Simulation summary

* SnAl2Te (I-42d, tetragonal): r2SCAN+rVV10 formation energy -0.1 eV per atom
* Ga5Ge2 (Cm, monoclinic): r2SCAN meta-GGA density ρ 5.08 g/cm³, decomposition energy (negative if stable) 10 meV per atom, cohesive energy per atom 3.13 eV per atom